According to r2SCAN+rVV10, Cu2TcI6 in R-3 has a ΔH$_f$ of -0.2 eV/atom.